DFT results

| compound | symmetry | case | theory | remark | result |
|---|---|---|---|---|---|
| Y4PdAu2Zn | R-3m, No. 166 | - | HSE06 | - | density of states within about 0.2 eV of the Fermi level 0.441 states/eV per atom |
| In4NAsBi2 | P3m1, No. 156 | cell parameters taken from In4NAsSb2 | PBEsol | - | density of states within about 0.2 eV of the Fermi level 0.340 states/eV per atom |
| Ti2MoRh | Fm-3m, No. 225 | cell parameters taken from Ti2MoCo | PBEsol | - | density of states within about 0.2 eV of the Fermi level 0.856 states/eV per atom; mean Fermi velocity 3.591 10⁵ m/s |
| Y4AuZn | P4/mmm, No. 123 | - | OFR2 | - | density of states within about 0.2 eV of the Fermi level 1.442 states/eV per atom |
| ScPt2Ag | P4/mmm, No. 123 | - | LDA | - | density of states within about 0.2 eV of the Fermi level 0.175 states/eV per atom; mean Fermi velocity 4.977 10⁵ m/s |
| Co3Ni7 | Amm2 | +1% uniaxial strain along [100] | r2SCAN | - | density of states within about 0.2 eV of the Fermi level 0.927 states/eV per atom; spin polarisation near the Fermi level -69.18 %; largest spin moment on one atom 1.949 μB |
| Sr2InBi5 | Cmmm, No. 65 | - | r²SCAN+SOC | - | density of states within about 0.2 eV of the Fermi level 0.546 states/eV per atom |
| Cr3Ni | Pm-3n, No. 223 | ε_biax = +0.5% in the (001) plane | r2SCAN | - | density of states within about 0.2 eV of the Fermi level 1.409 states/eV per atom; energy relative to the unstrained cell 0.936 meV/atom; mean in-plane stress, positive in tension 2.690 GPa |
| IrCo4Al2 | R3m | - | PBEsol | - | density of states within about 0.2 eV of the Fermi level 0.977 states/eV per atom; spin polarisation near the Fermi level -38.79 %; largest spin moment on one atom 1.624 μB |
| YRu3Si2 | P6/mmm, No. 191 | ε_biax = -2% in the (10-10) plane | optB88-vdW | doubtful | density of states within about 0.2 eV of the Fermi level 0.854 states/eV per atom |
| aluminium antimonide | R-3m, No. 166 | external pressure of 6 GPa | TPSS | - | density of states within about 0.2 eV of the Fermi level 0.496 states/eV per atom; mean Fermi velocity 14.50 10⁵ m/s |
| BaZnSi | P63/mmc, No. 194 | ε_biax = +2.4% in the (10-10) plane | PBEsol+D3+SOC | - | density of states within about 0.2 eV of the Fermi level 0.375 states/eV per atom |
| BaYGe2 | Cmcm, No. 63 | - | r2SCAN | - | density of states within about 0.2 eV of the Fermi level 0.690 states/eV per atom |
| Ni2SnSb | P-6m2, No. 187 | - | PBEsol | - | density of states within about 0.2 eV of the Fermi level 0.491 states/eV per atom; mean Fermi velocity 6.571 10⁵ m/s |
| purple gold (AuAl2) | - | -1% strain applied along the [110] axis | LDA | - | density of states within about 0.2 eV of the Fermi level 0.293 states/eV per atom; mean Fermi velocity 11.30 10⁵ m/s |
| Hf2Nb2B3 | C2/m, No. 12 | ε_biax = +1% in the (001) plane | PBEsol | - | density of states within about 0.2 eV of the Fermi level 0.473 states/eV per atom; energy relative to the unstrained cell 2.551 meV/atom; mean in-plane stress, positive in tension 3.115 GPa |
| CaLa2Ag6 | P6/mmm | -2.4% uniaxial strain along [11-20], other dimensions held | r2SCAN | - | density of states within about 0.2 eV of the Fermi level 0.693 states/eV per atom; energy relative to the unstrained cell 4.242 meV/atom; uniaxial stress, positive in tension -2.479 GPa |
| Ti2Cu3 | I4/mmm, No. 139 | - | HSE06 | - | density of states within about 0.2 eV of the Fermi level 0.390 states/eV per atom; spin polarisation near the Fermi level -14.50 % |
| Ag3Al4 | R-3m, No. 166 | - | r²SCAN-L | doubtful: the k-mesh, or the interpolation on it, may be too coarse | density of states within about 0.2 eV of the Fermi level 0.331 states/eV per atom |
| Ag3LaZr2 | P4/mmm, No. 123 | - | BEEF-vdW | - | density of states within about 0.2 eV of the Fermi level 1.298 states/eV per atom |
| InGaAsSb | P4/mmm, No. 123 | external pressure of 0.5 GPa | PBEsol | - | density of states within about 0.2 eV of the Fermi level 0.544 states/eV per atom; mean Fermi velocity 8.354 10⁵ m/s |
| zirconium digermanide | P6222, No. 180 | - | OFR2 | - | density of states within about 0.2 eV of the Fermi level 0.420 states/eV per atom |
| SnCd2S2Se | I4mm | +1.5% biaxial strain in the (110) plane | r2SCAN | - | density of states within about 0.2 eV of the Fermi level 0.124 states/eV per atom; energy relative to the unstrained cell 3.628 meV/atom; mean in-plane stress, positive in tension 1.770 GPa |
| LaCu4In | Cmmm, No. 65 | cell parameters taken from LaPd4In | WC | - | density of states within about 0.2 eV of the Fermi level 0.484 states/eV per atom |
| V2AlC MAX phase | P63/mmc | +2.25% biaxial strain in the (10-10) plane, other dimensions held | r2SCAN | - | density of states within about 0.2 eV of the Fermi level 0.582 states/eV per atom; energy relative to the unstrained cell 15.91 meV/atom; mean in-plane stress, positive in tension 9.126 GPa |
| VCo6Ge | P4/mmm, No. 123 | - | TASK | doubtful | density of states within about 0.2 eV of the Fermi level 1.087 states/eV per atom; spin polarisation near the Fermi level -64.45 %; largest spin moment on one atom 1.790 μB |
| ordered In0.75Al0.25P | R-3m, No. 166 | +3% strain applied along the [0001] axis | PBEsol | doubtful | density of states within about 0.2 eV of the Fermi level 0.486 states/eV per atom; energy relative to the unstrained cell 4.226 meV/atom |
| CuNiSn | P-62m, No. 189 | cell parameters taken from PdNiSn | HSE06 | - | density of states within about 0.2 eV of the Fermi level 0.389 states/eV per atom |
| Zr4CuIn3 | P4/mmm, No. 123 | - | PBEsol | - | density of states within about 0.2 eV of the Fermi level 0.603 states/eV per atom; shear modulus (Hill average) 52.84 GPa; Young's modulus (Hill average) 136.5 GPa; elastic constant C11 171.5 GPa; elastic constant C12 64.79 GPa; elastic constant C13 87.96 GPa |
| TiPt | R-3m, No. 166 | - | r2SCAN | - | density of states within about 0.2 eV of the Fermi level 1.256 states/eV per atom; mean Fermi velocity 3.306 10⁵ m/s; energy relative to the Pmma structure 395.3 meV/atom |
| MnNi6Zn | P-6m2, No. 187 | -3.6% strain applied along the [1-100] axis | OFR2 | - | density of states within about 0.2 eV of the Fermi level 0.853 states/eV per atom; spin polarisation near the Fermi level -44.66 %; largest spin moment on one atom 3.355 μB |
| Mg2Cu | P4/mmm, No. 123 | - | r2SCAN | - | density of states within about 0.2 eV of the Fermi level 0.364 states/eV per atom; mean Fermi velocity 9.512 10⁵ m/s; energy relative to the P-3m1 structure -75.34 meV/atom |